{"formula": "trigonal LaRhTeO6", "sg": "P-31c", "case": "p-type carriers", "xc": "r2SCAN with spin–orbit coupling", "remark": "The holes are so heavy that they may hop rather than move in bands, which the calculation assumes", "Seebeck coefficient at 300 K (doping 1e+18 per cm³) [μV/K]": 830, "Seebeck coefficient at 300 K (doping 1e+19 per cm³) [μV/K]": 632, "Seebeck coefficient at 300 K (doping 1e+20 per cm³) [μV/K]": 433, "Seebeck coefficient at 300 K (doping 1e+21 per cm³) [μV/K]": 232}
{"formula": "trigonal LaAlTeO6", "sg": "P-31c", "case": "at 300 kelvin", "xc": "r²SCAN", "median free path (heat carriers) [nm]": 25, "median speed (heat carriers) [km/s]": 2.9, "median lifetime (heat carriers) [ps]": 9.4}
{"formula": "BaCu2GeS4", "sg": "P3121", "xc": "r²SCAN", "vibrational free energy (50 K) [meV/atom]": 34, "vibrational free energy (100 K) [meV/atom]": 30, "vibrational free energy (200 K) [meV/atom]": 12, "vibrational free energy (298 K) [meV/atom]": -17, "vibrational free energy (600 K) [meV/atom]": -148, "vibrational free energy (1000 K) [meV/atom]": -381}
{"formula": "trigonal BaSiTeO6", "sg": "P312", "xc": "r²SCAN", "electronic permittivity": 3.17, "ionic permittivity": 6.25, "refractive index": 1.78, "birefringence": 0.095, "reflectance below the gap": 0.079, "electronic polarisability [Å³ per formula unit]": 12.6}
{"formula": "monoclinic Ca2YAgS4", "sg": "P2/m", "xc": "r²SCAN", "rms displacement along one axis at 298 K (Ag) [Å]": 0.246, "rms displacement along one axis at 298 K (Ca) [Å]": 0.097, "rms displacement along one axis at 298 K (Y) [Å]": 0.088, "rms displacement along one axis at 298 K (S) [Å]": 0.093}
{"formula": "monoclinic Sn3Se2S2", "sg": "C2/m", "case": "at 300 kelvin", "xc": "r2SCAN+rVV10", "median free path (heat carriers) [nm]": 15, "median speed (heat carriers) [km/s]": 1.8, "median lifetime (heat carriers) [ps]": 8.3}
{"formula": "orthorhombic K3MoO(SH)S3", "sg": "Pmn21", "xc": "r2SCAN+rVV10", "rms displacement at 298 K (S, a) [Å]": 0.141, "rms displacement at 298 K (S, b) [Å]": 0.146, "rms displacement at 298 K (S, c) [Å]": 0.162}
{"formula": "tetragonal Pb2Cu(OH)4Cl2", "sg": "P4mm", "xc": "r2SCAN+rVV10", "isochoric specific heat at 298 K [J/(g K)]": 0.367}